First-principles data

Formula; Symmetry; Case; Theory; Calculated band gap [eV]
aluminum arsenate (AlAsO4); I-4, no. 82; biaxially strained by +2% in the (001) plane; DD-r2SCANH; 9.39